Computed values

compound, symmetry, system, functional, remark, result
AgAl7, "Fm-3m, No. 225", "Ag-site Li (Li_Ag), 1 in 4", PET-OMat-S (machine-learned potential), -, ΔE_sub -0.34 eV
Hf6RuAl2, "P-62m, No. 189", -, PBEsol, -, DOS near EF (about ±0.4 eV) 0.930 states/eV per atom
MgLa2GeO6, "R-3, No. 148", "neutral La vacancy defect (Vac_La), 30-atom cell", PBEsol, -, total spin magnetic moment of the cell 3.001 μB; largest single-site spin moment (m_max) 0.392 μB
IGZO, "R3m, No. 160", "In-site Sr (Sr_In), 1 in 4", r²SCAN+D4, doubtful: it includes the strain energy of another functional's geometry, ΔE_sub 0.13 eV
TiIrZn2, "P21/m, No. 11", "(100) surface, 9.9 Å film", SCAN+rVV10, doubtful: it includes the strain energy of another functional's geometry, γ_surf 1.72 J/m^2
AgInSeTe, "Cc, No. 9", "(010) surface, 8.8 Å film", HSE06, -, calculated band gap 1.81 eV
Ta4AlSi, I422, "W substituting for Ta, 1 in 16", r2SCAN, -, cell parameter a 6.238 Å; lattice parameter c 5.058 Å; average distance from the dopant site to its 15 nearest neighbors 3.032 Å; relative change in volume per atom -0.673 %
SrHgSn, "Cmc21, No. 36", "Sr-site Na (Na_Sr), 1 in 8", r2SCAN, -, cell parameter a 4.932 Å; lattice parameter b 8.536 Å; lattice parameter c 8.198 Å; average distance from the dopant site to its 14 nearest neighbors 3.564 Å; relative change in volume per atom -1.925 %